Crystal	System	Functional	Remark	Result
a-InGaZnO4 (low density, 5.24 g/cc)	O atom (neighbours Ga at 1.83 Å (which has 4 O), In at 2.15 Å (5 O), In at 2.18 Å (5 O)), pristine structure from quench run 5, 1 eV line broadening, absolute energy scale set by the measured peak of ZnO	r2SCAN with a full core hole	such values missed their lab check; a learned potential made the glass	leading-edge position of the O K-edge XAS at σ_abs = 0.25 Mb 531.72 eV; O K-edge absorption centroid position in the 528–548 eV window 538.27 eV; O K-edge XAS peak position (1st of 2 peaks) 533.3 eV; photon energy of O K-edge absorption peak 2 of 2 541.0 eV
amorphous oxide of Ga and Zn in the atomic ratio 2:1	O atom (neighbours Ga at 1.85 Å (which has 4 O), Ga at 1.87 Å (4 O), Ga at 1.97 Å (5 O)) (the higher in binding energy of 2 such), pristine structure from quench run 3, 1 eV line broadening, absolute energy scale set by the measured peak of ZnO	r2SCAN with half a core hole	such values missed their lab check; a learned potential made the glass	leading-edge position of the O K-edge XAS at σ_abs = 0.25 Mb 533.25 eV; O K-edge absorption centroid position in the 528–548 eV window 539.09 eV; O K-edge XAS peak position (1st of 3 peaks) 535.8 eV; photon energy of O K-edge absorption peak 2 of 3 538.6 eV; position of the 3rd of 3 oxygen K-edge X-ray absorption peaks 543.8 eV
amorphous Ga-Zn oxide (Ga:Zn = 1:1)	O atom (neighbours Zn at 1.95 Å (which has 4 O), Ga at 1.97 Å (4 O), Zn at 2.00 Å (4 O), Ga at 2.01 Å (4 O); 2.06 Å from the defect) at an O vacancy (charge +2; the missing O was bonded to 1 Ga and 2 Zn; nearest metals Ga at 1.8 Å, Zn at 2.1 Å, Zn at 2.2 Å, Ga at 3.2 Å and Zn at 3.5 Å), 1 eV broadening, energy scale calibrated to ZnO's measured peak	r2SCAN with half a core hole	such values missed their lab check; a learned potential made the glass	leading-edge position of the O K-edge XAS at σ_abs = 0.25 Mb 533.11 eV; O K-edge absorption centroid position in the 528–548 eV window 538.79 eV; O K-edge XAS peak position (1st of 2 peaks) 534.8 eV; photon energy of O K-edge absorption peak 2 of 2 536.9 eV
amorphous oxide with a metal composition of In:Ga:Zn = 3:2:1	O atom (neighbours Ga at 1.85 Å (which has 4 O), In at 2.05 Å (5 O), In at 2.12 Å (6 O)), pristine structure from quench run 4, 1 eV line broadening, absolute energy scale set by the measured peak of ZnO	LAK with a full core hole on r2SCAN geometries	such values missed their lab check; a learned potential made the glass	leading-edge position of the O K-edge XAS at σ_abs = 0.25 Mb 531.92 eV; O K-edge absorption centroid position in the 528–548 eV window 538.54 eV; O K-edge XAS peak position (1st of 2 peaks) 534.0 eV; photon energy of O K-edge absorption peak 2 of 2 538.7 eV
amorphous In-Ga-Zn oxide (In:Ga:Zn = 4:1:1)	O atom (neighbours Zn at 2.05 Å (which has 4 O), In at 2.15 Å (5 O), In at 2.16 Å (6 O), In at 2.41 Å (6 O); 2.56 Å from the defect) at an O vacancy (charge +2; the missing O was bonded to 3 In and 2 Zn; nearest metals In at 2.3 Å, Zn at 2.5 Å, In at 2.5 Å, Zn at 2.5 Å and In at 2.6 Å), 1 eV broadening, energy scale calibrated to ZnO's measured peak	r2SCAN with half a core hole	such values missed their lab check; a learned potential made the glass; includes a lasting rearrangement of the glass	leading-edge position of the O K-edge XAS at σ_abs = 0.25 Mb 531.13 eV; O K-edge absorption centroid position in the 528–548 eV window 537.98 eV; O K-edge XAS peak position (1st of 2 peaks) 534.6 eV; photon energy of O K-edge absorption peak 2 of 2 538.1 eV
amorphous oxide of In and Zn in the atomic ratio 2:1	O atom (neighbours Zn at 2.00 Å (which has 4 O), Zn at 2.02 Å (5 O), In at 2.11 Å (6 O), In at 2.19 Å (6 O)), pristine structure from quench run 1, 1 eV line broadening, absolute energy scale set by the measured peak of ZnO	r2SCAN with a full core hole	such values missed their lab check; a learned potential made the glass	leading-edge position of the O K-edge XAS at σ_abs = 0.25 Mb 531.51 eV; O K-edge absorption centroid position in the 528–548 eV window 538.47 eV; O K-edge XAS peak position (1st of 3 peaks) 532.8 eV; photon energy of O K-edge absorption peak 2 of 3 536.5 eV; position of the 3rd of 3 oxygen K-edge X-ray absorption peaks 540.0 eV
amorphous oxide of In and Zn in the atomic ratio 5:1	O atom (neighbours In at 2.04 Å (which has 6 O), In at 2.09 Å (6 O), In at 2.09 Å (5 O)), pristine structure from quench run 5, 1 eV line broadening, absolute energy scale set by the measured peak of ZnO	r2SCAN with a full core hole	such values missed their lab check; a learned potential made the glass	leading-edge position of the O K-edge XAS at σ_abs = 0.25 Mb 531.21 eV; O K-edge absorption centroid position in the 528–548 eV window 538.54 eV; O K-edge XAS peak position (1st of 4 peaks) 532.8 eV; photon energy of O K-edge absorption peak 2 of 4 537.5 eV; position of the 3rd of 4 oxygen K-edge X-ray absorption peaks 539.8 eV; 4th peak energy in O K-XANES (of 4 peaks) 542.7 eV
amorphous oxide of In and Ga in the atomic ratio 1:5	O atom (neighbours Ga at 1.85 Å (which has 4 O), Ga at 1.92 Å (5 O), Ga at 1.98 Å (5 O)), pristine structure from quench run 1, 1 eV line broadening, absolute energy scale set by the measured peak of ZnO	r2SCAN with a full core hole	such values missed their lab check; a learned potential made the glass	leading-edge position of the O K-edge XAS at σ_abs = 0.25 Mb 532.46 eV; O K-edge absorption centroid position in the 528–548 eV window 538.99 eV; O K-edge XAS peak position (1st of 3 peaks) 534.1 eV; photon energy of O K-edge absorption peak 2 of 3 538.5 eV; position of the 3rd of 3 oxygen K-edge X-ray absorption peaks 542.8 eV